Computed values

At the DFT (PBEsol) level, tantalum(IV) oxide [I4_1/a, No. 88] (applied [110]–[001] shear of +1.5%) shows an average electron effective mass of 1.54 m0.
According to r2SCAN+D3(BJ), C10H4Cl5NO2S [P-1, No. 2] (-3% uniaxial strain parallel to [001]) has an average electron effective mass of 3.96 m0.
At the r2SCAN-L level, elemental chlorine [Pbca, No. 61] (pressure: 4 GPa) shows an average electron effective mass of 1.33 m0.
At the MS1 level, AgCuAl2S4 [I-42m] (+1% biaxial strain in the (001) plane) shows an average electron effective mass of 0.25 m0.
At the HSE06 hybrid DFT level, Al2Ga2PAs3 [P3m1, No. 156] (ε = +2% along [0001], all other strain components zero) (remark: doubtful) shows an average electron effective mass of 0.32 m0.
According to TASK, H2CdF4 [C2/m, No. 12] (pressure: 5 GPa) has an average electron effective mass of 0.56 m0.
According to DFT (PBEsol), Mg2La3YO8 (magnesium lanthanum yttrium oxide) [Amm2, No. 38] has an average electron effective mass of 0.54 m0.
According to r2SCAN+D3(BJ), La2Te2S [R-3m] (+3% biaxial strain in the (0001) plane) has an average electron effective mass of 0.75 m0.